First-principles data

## tetragonal B₃N₂As (I4̄m2, tetragonal), at p = 2.5 GPa
DFT (r2SCAN) results
remark: without LO-TO splitting
highest zone-center phonon frequency: 1017 cm⁻¹

## Zr4Pt2CN (P-3m1)
DFT-PBEsol results
formation energy: -1.05 eV per atom

## hexagonal ZrMoN₂ (P6̄m2, hexagonal)
PET-OMAD-S (machine-learned potential) results
volume: 10.7 Å³ per atom

## Ti4BN3 (Pm-3m), on the lattice of Zr4BN3
DFT-PBEsol results
density of states within about 0.2 eV of the Fermi level: 0.484 states/eV per atom

## trigonal TaMn₃Ge₂C₂ (P3m1, trigonal)
hybrid DFT (HSE06) results
net magnetic moment: 1.28 μB per atom

## orthorhombic Nb₃AsP₂ (Fdd2, orthorhombic)
GAM results
volume: 15.5 Å³ per atom

## WV3N4 (Cmm2)
DFT-PBEsol results
elastic Debye temperature: 874.1 K

## tetragonal B₃P₂Sb (P4̄m2, tetragonal)
PET-MAD-S 1.6 (machine-learned potential) results
lowest optical phonon at the zone centre (negative if imaginary): 106.2 cm⁻¹

## monoclinic La₂YFe₂RuSi₆ (C2/m, monoclinic)
DFT (r2SCAN) results
density: 5.762 g/cm³
mean distance to the nearest neighbour: 2.508 Å
lattice constant a: 6.895 Å
lattice constant b: 11.86 Å
lattice constant c: 5.737 Å
β of the conventional cell: 113.2 °

## cubic Mg₄Au₄GaHg₃ (P4̄3m, cubic)
MACE-MPA-0 (machine-learned potential) results
bulk modulus: 52 GPa

## CdZn2Ga (P4/mmm), on the lattice of AuZn2Ga
WC results
remark: doubtful
mean Fermi velocity: 12.66 10⁵ m/s

## rhombohedral ZnCd₄S₂Se₃ (R3m, rhombohedral), (0001) biaxial strain, ε = +1%
DFT (r2SCAN) results
lowest optical phonon at the zone centre (negative if imaginary): 25.79 cm⁻¹